DFT results

In experiments on SiO2 (amorphous), the mean surface energy is 0.259 J/m² (296 K, surface in air, HF solution calorimetry). At the SevenNet-l3i5 (machine-learned potential) level, the (001) surface of α-cristobalite SiO2 (P41212) (6.9 Å film) shows a surface energy of 1.90 J/m2.

At the DFT-PBEsol level, the (010) ordered Na0.5Li0.5S surface (C2/m) (slab thickness = 9.2 Å) shows a surface energy of 0.44 J/m2.

At the MACE-MPA-0 (machine-learned potential) level, the (010) surface of TiTaSi2 (Immm) (9.1 Å film) shows a surface energy of 1.25 J/m2.

According to DFT-PBE, the (001) surface of ZrGeO4 (I41/a) (10.5 Å film) has a calculated band gap of 3.91 eV.

According to DFT-PBEsol, a neutral Ge vacancy (next to 3 Ge and 1 Si) in Ge3Si11 (R3m) (42-atom cell, Ge-rich) has a formation energy of 2.17 eV.

According to DFT (LDA), a Cu dopant on a Co site (Cu_{Co}) in RuCo2NiSi8 (P4/mmm) (1/4 substitution) has a density of states within about 0.4 eV of the Fermi level of 0.311 states/eV per atom.

According to DFT-PBE, the (010) ordered Sn0.5Si0.5O2 surface (Cmmm) (slab thickness = 12.9 Å) has an electron affinity of 5.70 eV.

According to GFN1-xTB (tight binding), neutral antisite B on the As sublattice (B_{As}) (site 2 of 2) in B5N3As2 (R3m) (periodic cell with 40 atoms) has a density of states within about 0.4 eV of the Fermi level of 0.059 states/eV per atom.

According to r²SCAN+D3(BJ), ordered HfTe0.5Se1.5 (P-3m1) (remark: doubtful: the average over energy may be far from the value at the Fermi level itself, and can even change the other way) has a density of states within about 0.4 eV of the Fermi level of 0.063 states/eV per atom.

According to PET-OMat-S (machine-learned potential), ordered Ge0.25Si0.75 (Cm) has a volume of 21.1 Å³/atom.

According to MACE-MPA-0 (machine-learned potential), HfZrTiGeO8 (I-4) has a formation energy of -3.06 eV/atom.

At the PW91 level, the (100) TiPdSi2 surface (Pmn21) (slab thickness = 7.8 Å) shows a work function of 4.45 eV.

According to PBE+D3(BJ), a Sb dopant on a S site (Sb_{S}) in In4Te2SeS (P3m1) (1/4 substitution) (remark: doubtful: the moment doesn't fit the electron count, so bands are partly filled on this k-mesh) has a calculated gap between filled and empty levels of 0.000 eV.

According to HSE06@PBE, the (100) SrZnNF surface (P4/nmm) (slab thickness = 5.5 Å) has a calculated band gap of 1.74 eV.

According to DFT (LDA), YVS6 (Pm) has a density of states within about 0.2 eV of the Fermi level of 0.305 states/eV per atom.

At the DFT-PBEsol level, a Ta dopant on a Nb site (Ta_{Nb}) in NbSi3C4 (P3m1) (1/4 substitution) shows a substitution energy of -0.18 eV.